DFT results

According to r²SCAN ΔSCF on r²SCAN+rVV10 geometries, a surface Hf atom (bonded to 6 O; 0.9 Å below the adsorbate-free surface's top heavy atom) beside reacted Cl2 (split into Cl (on Hf) and Cl (on O)) on bare monoclinic HfO2(001) (coverage 0.95 per nm²) (remark: its lab check passed, but had no case like this; the surface is metastable, as it has a lower form; its calibration, in a metal, may not carry over; other products may be lower; less sure for a transition metal in a compound) has a binding energy Eb of the hafnium 4f7/2 level with respect to the vacuum level of the surface without adsorbates (calibrated to one measured line) of 22.01 eV.